{"compound": "PdPt7Sn", "space_group": "No. 44", "method": "DFT (r2SCAN)", "volume [Å3/atom]": 15.7}
{"compound": "(010)-oriented ScZrZn2 surface", "space_group": "No. 63", "system": "film thickness 4.7 Å", "method": "hybrid DFT (HSE06)", "density of electronic states g(E) within roughly 0.2 eV on either side of the Fermi level [states/eV per atom]": 0.721}
{"compound": "Al2PN", "space_group": "Cm", "system": "(010) surface, 15.6 Å film", "method": "PBEsol+D3", "VBM depth below vacuum [eV]": 5.37}
{"compound": "YZn2Ge2", "space_group": "Cmcm", "system": "(110) surface, 7.8 Å film", "method": "HSEsol", "remark": "doubtful: it includes the strain energy of another functional's geometry", "surface energy [J m-2]": 1.29}
{"compound": "Mn2GeBr6", "space_group": "No. 12", "system": "Te_Br center (next to 2 Ge and 1 Mn), 1 of 24 replaced", "method": "PBE0-1/3", "calculated max. energy gap near EF [eV]": 2.996, "total magnetic moment per cell [Bohr magnetons]": 39, "largest local magnetic moment (spin contribution) [Bohr magnetons]": 4.597}
{"compound": "UBi2O6", "space_group": "No. 164", "system": "Pb_Bi center, 1 of 8 replaced", "method": "hybrid DFT (HSE06)", "calculated max. energy gap near EF [eV]": 1.254, "calculated ε(lowest unoccupied) − ε(highest occupied) [eV]": 0.977, "total magnetic moment per cell [Bohr magnetons]": 1, "largest local magnetic moment (spin contribution) [Bohr magnetons]": 0.298}
{"compound": "Fe2Pt2Ni3", "space_group": "C2/m", "method": "EAM (force field)", "compression modulus [GPa]": 192}
{"compound": "GeO2", "space_group": "Pna21", "system": "(010) surface, 10.8 Å film", "method": "MACE-MPA-0 (machine-learned potential)", "surface energy [J m-2]": 1.31}
{"compound": "SrRu2O6", "space_group": "P-31m", "system": "Se substituting for O, 1 in 18", "method": "DFT (LDA)", "remark": "doubtful: it includes the strain energy of another functional's geometry", "ΔE_sub [eV]": 2.82}
{"compound": "K2ScRuO6", "space_group": "No. 225", "system": "La_Sc center, 1 of 4 replaced", "method": "rev-vdW-DF2", "density of electronic states g(E) within roughly 0.4 eV on either side of the Fermi level [states/eV per atom]": 0.420}
{"compound": "Pd7Cu5", "system": "(100)-oriented film, ~7 Å thick ({10-10} of the parent hexagonal lattice), outermost Cu replaced by Ni", "method": "DFT (PBEsol)", "calculated band-gap energy [eV]": 0.00}
{"compound": "BaSrRhH5", "space_group": "Imm2", "method": "DFT (PBEsol)", "enthalpy of mixing ΔH_mix from the I4mm end members Sr2RhH5 and Ba2RhH5 [meV/atom]": 10.17}
{"compound": "Ge2SeTe", "space_group": "Cm", "system": "(010) surface, 6.1 Å film", "method": "hybrid DFT (HSE06)", "VBM depth below vacuum [eV]": 5.29}
{"compound": "(11-20)-oriented K4BeP2 surface", "space_group": "No. 166", "system": "film thickness 8.3 Å", "method": "hybrid DFT (HSE06)", "E_vac − E_CBM [eV]": 2.19}
{"compound": "Ti7Mn2", "space_group": "No. 12", "method": "SevenNet-0 (machine-learned potential)", "E_f [eV atom⁻¹]": -0.12}
{"compound": "Zr7Te", "space_group": "No. 225", "method": "DFT (r2SCAN)", "density of electronic states g(E) within roughly 0.4 eV on either side of the Fermi level [states/eV per atom]": 1.124}